First-principles data

ScGaO3 (P6_3cm); r2SCAN with the gap of HSE06, with independent particles; maximum principal index of refraction at λ = 450 nm: 2.03